DFT results

We ran MACE-MPA-0 (machine-learned potential) on orthorhombic AlCuCo3Ti (Amm2) and found that its formation energy is -0.22 eV per atom.
When cubic FeRbCl3 (Pm-3m) is calculated with PBEsol+DMFT, the largest lasting moment of a d shell in the paramagnet is 3.836 μB and the largest instantaneous moment of a d shell is 3.857 μB.
We ran DFT (r2SCAN) on Y4AuHg (P4/mmm) (on the lattice of Y4AuZn) and found that its density of states within about 0.2 eV of the Fermi level is 1.651 states/eV per atom, its shear modulus (Hill average) is 26.26 GPa, its Young's modulus (Hill average) is 69.35 GPa, its elastic constant C11 is 98.31 GPa, its elastic constant C12 is 47.60 GPa and its elastic constant C13 is 53.44 GPa.
We ran hybrid DFT (HSE06) on monoclinic AgLi3I4 (Pc) and found that its volume is 33.6 Å³ per atom.
We ran MVS on orthorhombic InGa2ScN4 (Pmm2) and found that its onset of strong absorption (10 per μm) is 3.545 eV, its reflectance at 589 nm is 19.27 %, its refractive index at 589 nm is 2.564, its extinction coefficient at 589 nm is 0.035, its refractive index at 193 nm is 2.233 and its extinction coefficient at 193 nm is 1.888.
We ran hybrid DFT (HSE06) on rhombohedral InLaSeTe (R3m) and found that its calculated smallest direct gap is 2.091 eV, its shear modulus (Hill average) is 16.37 GPa, its Young's modulus (Hill average) is 41.02 GPa, its elastic constant C11 is 54.51 GPa, its elastic constant C12 is 16.09 GPa and its elastic constant C13 is 17.47 GPa.
We ran DFT (PBEsol) on orthorhombic NiCoFe5Mn (Immm) ((001) biaxial strain, ε = +3%) and found that its net magnetic moment is 2.06 μB per atom.
When rhombohedral AlZn2La4 (R-3m) is calculated with DFT (r2SCAN), the density of states within about 0.2 eV of the Fermi level is 0.975 states/eV per atom.
When hexagonal Sn2InPd3 (P6/mmm) (P6/mmm configuration, 30% heteroatomic pairs) is calculated with PET-OMAD-S (machine-learned potential), the energy relative to the P6/mmm order with 60% unlike pairs is 7.057 meV/atom.
When hexagonal ZrHf (P-6m2) is calculated with DFT (PBEsol), the density of states within about 0.2 eV of the Fermi level is 0.977 states/eV per atom and the mean Fermi velocity is 2.986 10⁵ m/s.
We ran rev-vdW-DF2 on BaHfP2 (R-3m) and found that its density of states within about 0.2 eV of the Fermi level is 0.176 states/eV per atom and its mean Fermi velocity is 5.240 10⁵ m/s.
When monoclinic Pb3GeTeSSe2 (C2/m) is calculated with MACE-MPA-0 (machine-learned potential), the shear modulus (Hill average) is 20.70 GPa, the Young's modulus (Hill average) is 53.67 GPa, the Poisson's ratio (Hill average) is 0.296, the longitudinal speed of sound in a polycrystal is 3.128 km/s, the transverse speed of sound in a polycrystal is 1.683 km/s and the elastic Debye temperature is 182.7 K.
When orthorhombic MnSnHfN (Cmcm) is calculated with r²SCAN+rVV10, the density is 8.738 g/cm³, the mean distance to the nearest neighbour is 2.109 Å, the lattice constant a is 3.091 Å, the lattice constant b is 25.45 Å, the lattice constant c is 3.539 Å and the mean distance from the Mn site to its 2 nearest neighbours is 2.038 Å.
We ran DFT (LDA) on rhombohedral SrB2PtO6 (R-3) ((0001) biaxial strain, ε = -2.4%) and found that its calculated smallest direct gap is 2.619 eV.
We ran PBEsol+D3 on rhombohedral AlLaS3 (R-3c) and found that its mean electron effective mass is 0.74 electron masses.
We ran DFT (r2SCAN) on orthorhombic GaO (gallium(II) oxide) (Imm2) and found that its bulk modulus is 73 GPa.
We ran DFT (PBEsol) on PbHg3Te4 (Amm2) and found that its volume is 37.3 Å³ per atom.
We ran hybrid DFT (HSE06) on tetragonal Cd2OSe (I-42d) and found that its lattice constant a is 5.643 Å, its lattice constant c is 10.95 Å, its density is 6.090 g/cm³, its mean distance to the nearest neighbour is 2.331 Å, its shortest distance from O to its first shell of neighbours is 2.224 Å and its longest distance from O to its first shell of neighbours is 2.224 Å.
When monoclinic Bi5PbHg2 (Cm) ((010) biaxial strain, ε = +1.6%) is calculated with WC, the density of states within about 0.2 eV of the Fermi level is 0.473 states/eV per atom.
We ran hybrid DFT (HSE06) on cubic PtRuSc2 (Fm-3m) and found that its calculated band gap is 0.00 eV.
We ran DFT (r2SCAN) on rhombohedral Mg3GeZn3O7 (R3m) and found that its formation energy is -2.01 eV per atom.
When Fe4NiGa2 (R-3m) (-0.75% biaxial strain in the (0001) plane) is calculated with DFT (r2SCAN), the calculated band gap is 0.00 eV.
We ran hybrid DFT (HSE06) on tetragonal Pt4TiEu3 (P4/mmm) and found that its net magnetic moment is 2.63 μB per atom.
When HfPdFeGa (F-43m) is calculated with RPA@PBEsol (remark: not the ground state; doubtful: it includes the strain energy of another functional's geometry), the formation energy is -0.47 eV per atom.
We ran HSE06+D3 on cubic Xe (xenon) (Im-3m) and found that its volume is 72.8 Å³ per atom.
When tetragonal Pd3Sc2Y (P4/mmm) (at 2.5 gigapascals) is calculated with SCAN, the density of states within about 0.2 eV of the Fermi level is 0.576 states/eV per atom.
We ran DFT (r2SCAN) on Ag9Cu (C2/m) (at 4 GPa) and found that its longest distance from Cu to its first shell of neighbours is 2.882 Å and its change in volume is -3.342 %.
We ran DFT (r2SCAN) on tetragonal Al2NiIr2MnSc2 (P-4m2) (remark: doubtful) and found that its density of states within about 0.2 eV of the Fermi level is 0.528 states/eV per atom, its spin polarisation near the Fermi level is -14.14 %, its shear modulus (Hill average) is 60.30 GPa, its Young's modulus (Hill average) is 159.6 GPa, its elastic constant C11 is 251.7 GPa and its elastic constant C12 is 59.36 GPa.
When CuGa2S4 (P-3m1) (on the lattice of CrGa2S4) is calculated with hybrid DFT (HSE06), the calculated band gap is 0.00 eV.
When monoclinic RuTa5 (C2/m) ((001) biaxial strain, ε = -1%) is calculated with MACE-MPA-0 (machine-learned potential), the energy relative to the unstrained cell is 4.186 meV/atom and the mean in-plane stress, positive in tension is -3.932 GPa.
When orthorhombic PbO2 (lead(IV) oxide) (Pnma) (+1.5% (010) biaxial strain, out-of-plane dimension fixed) is calculated with hybrid DFT (HSE06) (remark: doubtful), the calculated smallest direct gap is 0.589 eV.
We ran DFT (r2SCAN) on tetragonal GaAg2Au2 (P4/mbm) (under uniaxial strain of -2% in the [110] direction) and found that its mean transverse strain is 0.867 %.